## GaAlSe2 (P-6m2)
SCAN+rVV10 results
theoretical E$_{gap}$: 1.45 eV

## Mg2CdZn2Se5 (I-4m2)
r²SCAN results
ΔE$_{f}$: -1.06 eV/atom